glassy 48SnO2-34ZnO-18WO3 (mol%)
functional: r2SCAN+rVV10
remark: a learned potential made the glass; this method failed its lab check; its conductivities tend to be low
Allen-Feldman thermal conductivity at 300 K: 0.697 W/(m K)
thermal diffusivity at 300 K: 0.287 mm²/s

glassy Si52N25C23 (density 2.590 g/cm³)
functional: r2SCAN+rVV10
remark: a learned potential made the glass; this method failed its lab check; its conductivities tend to be low
Allen-Feldman thermal conductivity at 300 K: 1.14 W/(m K)
thermal diffusivity at 300 K: 0.591 mm²/s

glassy C50Si50 (density 2.86 g/cm³)
functional: r2SCAN+rVV10
remark: a learned potential made the glass; this method failed its lab check; its conductivities tend to be low
Allen-Feldman thermal conductivity at 300 K: 1.51 W/(m K)
thermal diffusivity at 300 K: 0.712 mm²/s

glassy La0.56Al0.44O0.913N0.391
functional: r2SCAN+rVV10
remark: a learned potential made the glass; this method failed its lab check; its conductivities tend to be low
Allen-Feldman thermal conductivity at 300 K: 0.750 W/(m K)
thermal diffusivity at 300 K: 0.357 mm²/s

amorphous Si62Al38 oxynitride with 62% N
functional: r2SCAN+rVV10
remark: a learned potential made the glass; this method failed its lab check; its conductivities tend to be low
Allen-Feldman thermal conductivity at 300 K: 1.32 W/(m K)
thermal diffusivity at 300 K: 0.615 mm²/s

glassy 70.3HfO2-9.9Al2O3-19.8ZrO2 (mol%)
functional: r2SCAN+rVV10
remark: a learned potential made the glass; this method failed its lab check; its conductivities tend to be low
Allen-Feldman thermal conductivity at 300 K: 0.873 W/(m K)
thermal diffusivity at 300 K: 0.340 mm²/s

glassy As20Se80
functional: r2SCAN+rVV10
remark: a learned potential made the glass; this method failed its lab check; its conductivities tend to be low
Allen-Feldman thermal conductivity at 300 K: 0.138 W/(m K)
thermal diffusivity at 300 K: 0.106 mm²/s

glassy C55B40H5 (density 2.449 g/cm³)
functional: r2SCAN+rVV10
remark: a learned potential made the glass; this method failed its lab check; its conductivities tend to be low
Allen-Feldman thermal conductivity at 300 K: 1.75 W/(m K)
thermal diffusivity at 300 K: 0.772 mm²/s

glassy Si65N35 (density 2.270 g/cm³)
functional: r2SCAN+rVV10
remark: a learned potential made the glass; this method failed its lab check; its conductivities tend to be low
Allen-Feldman thermal conductivity at 300 K: 0.768 W/(m K)
thermal diffusivity at 300 K: 0.465 mm²/s

glassy 47.1Al2O3-52.9HfO2 (mol%)
functional: r2SCAN+rVV10
remark: a learned potential made the glass; this method failed its lab check; its conductivities tend to be low
Allen-Feldman thermal conductivity at 300 K: 0.961 W/(m K)
thermal diffusivity at 300 K: 0.381 mm²/s

glassy 35.2Ta2O5-59.2TiO2-5.6Nb2O5 (mol%)
functional: r2SCAN+rVV10
remark: a learned potential made the glass; this method failed its lab check; its conductivities tend to be low
Allen-Feldman thermal conductivity at 300 K: 0.795 W/(m K)
thermal diffusivity at 300 K: 0.343 mm²/s

glassy 64.2ZnO-23.5Ga2O3-12.3SiO2 (mol%)
functional: r2SCAN+rVV10
remark: a learned potential made the glass; this method failed its lab check; its conductivities tend to be low
Allen-Feldman thermal conductivity at 300 K: 0.748 W/(m K)
thermal diffusivity at 300 K: 0.290 mm²/s